DFT results

- the reaction CCCC* → CCC* + C* on Al-terminated θ-CuAl2(001): harmonic transition-state theory on optB88-vdW//rev-vdW-DF2 (remark: the same calculation in rev-vdW-DF2 missed its lab check on barriers; the surface itself rearranges; a much lower path may exist) log10 k_b (s⁻¹ per site, unit coverages) at 300 °C 1.7
- pristine Cu(100), reaction BuSH → SH* + C4H9* (BuSH = butanethiol), 1.01 nm² supercell: optB88-vdW//r2SCAN+rVV10 (remark: r2SCAN+rVV10 missed its lab check on barriers) activation barrier from the adsorbed state 1.00 eV, E_TS relative to the separated reactants -0.09 eV
- Gd/Ta co-doped tetragonal HfO2 (P42/nmc) with 3.12% Gd and 3.12% Ta on the cation sites, zero pressure, one Hf30GdTaO64 SQS: r2SCAN+rVV10 Bader charge of Gd (average) 2.22 e, Bader charge of Hf (average) 2.74 e, Bader charge of Ta (average) 3.01 e, Bader charge of O (average) -1.37 e
- gas-phase reaction TiHCl3 → TiCl2 + HCl: ωB97M-V//PBE0-D3(BJ) (remark: not checked against measurements; spin-contaminated; the products need a change of spin) H_TS − H_reactants at 298 K, single step 199.0 kJ/mol, one-step activation free energy at 298 K and 1 bar 192 kJ/mol, one-step activation free energy at 500 K and 1 bar 189 kJ/mol, one-step activation free energy at 700 K and 1 bar 186 kJ/mol
- zinc-blende GaP [F-43m], vacancy of Ga next to interstitial H, in its lowest form at each charge: HSE (remark: not checked against measurements) trap level E_t − E_v (0/-1) 0.48 eV, ∂(ε(0/-1) − E_VBM)/∂P -12 meV/GPa, pressure coefficient of the (0/-1) transition level relative to the conduction band, as depth below the CBM -8 meV/GPa
- gaseous Si(CF3)Cl2, name: dichloro(trifluoromethyl)silicon: ωB97M-V//ωB97X-D3(BJ) electron affinity E(optimized neutral) − E(optimized anion) 3.16 eV
- gas-phase reaction NiCp2 + HF → NiCpF + CpH: r2SCAN-D4//PBE0-D3(BJ) (remark: not checked against measurements) ΔrH(298 K) 66.4 kJ/mol
- elementary step Mo(CO)(NO)* + * → Mo(CO)* + NO* on Mo(110): r2SCAN+rVV10//rev-vdW-DF2 (remark: this method puts whole depositions too far uphill) reaction energy for separately adsorbed reactants and products 0.50 eV
- NH2NH* decomposition to NH2* and NH* over the N-terminated (10-11) facet of epsilon-TaN: rev-vdW-DF2 (remark: this method missed its lab check) transition-state energy relative to the adsorbed reactant 0.32 eV
- clean α-Al2O3(0001) surface, etch step *Al + *OH + HBr(g) → *Al-Br + H2O(g) (HBr turning OH into H2O; once the site has reacted with 1 HBr), 1.37 nm² surface cell: r2SCAN+rVV10 (remark: charges from the smooth valence density) net Bader charge on the O atom involved in the reaction at the transition state -1.50 e, net Bader charge on the Br atom involved in the reaction at the transition state -0.36 e, net Bader charge on the H atom involved in the reaction at the transition state 0.33 e
- amorphous In-Ga-Zn oxide (In:Ga:Zn = 4:1:1), In atom (neighbours O at 2.13, 2.17, 2.21, 2.22, 2.23 and 2.25 Å; nearest metal Zn at 3.07 Å; 2.38 Å from the defect) at interstitial H (charge +1; as a hydroxyl; nearest metals In at 2.4 Å, In at 2.6 Å, In at 2.7 Å, Zn at 2.7 Å and In at 3.1 Å): HSE06 ΔSCF on r2SCAN geometries (remark: not checked against measurements; a learned potential made the glass; without the cell's charged background, about 0.2 eV higher per unit of positive charge) ΔE_B(In 3d) with respect to the pristine-film In average 0.32 eV
- interstitial H in amorphous In-Ga-Zn oxide (In:Ga:Zn = 3:1:1), charge -1, with H bonded to Zn at 1.68 Å, In at 1.94 Å, and 2.19 Å from the nearest O: r²SCAN (remark: a learned potential made the glass; this method's wavenumbers just missed their lab check) highest hydrogen mode frequency, harmonic 1309 cm⁻¹, H Bader charge -0.43 e